{"formula": "Mg3N2", "sg": "P63/mmc", "case": "-2.25% biaxial strain in the (0001) plane", "xc": "SG4", "V/N [A^3/atom]": 12.1}
{"formula": "Ag2PbSeTe2", "sg": "Cmc21", "xc": "DFT-LDA", "remark": "doubtful: it includes the strain energy of another functional's geometry", "ΔEf [eV atom⁻¹]": 0.03}
{"formula": "CaPtWO6", "sg": "P312", "xc": "DFT-LDA", "ΔEf [eV atom⁻¹]": -2.16}
{"formula": "CaYPd4Zn2 intermetallic", "sg": "P-6m2", "xc": "DFT-LDA", "average DOS within approximately ±0.2 eV of the Fermi level [states/eV per atom]": 0.408}